Compound; Case; Theory; Remark; Cross section at the 1st of 2 maxima in the O K-edge NEXAFS spectrum [Mb]; O K-edge XAS intensity at the top of peak 2 of 2 (as a cross section) [Mb]
amorphous In-Ga-Zn-O (In:Ga:Zn = 4:1:1); O atom (neighbours In at 2.09 Å (which has 6 O), In at 2.16 Å (5 O), In at 2.18 Å (5 O), In at 2.26 Å (7 O)), defect-free melt-quenched model 7, after rearrangement to a lower-energy configuration, 1 eV broadening, energies calibrated against the measured peak of ZnO; LAK with a full core hole on r2SCAN geometries; "not checked against measurements; a learned potential made the glass"; 0.83; 1.12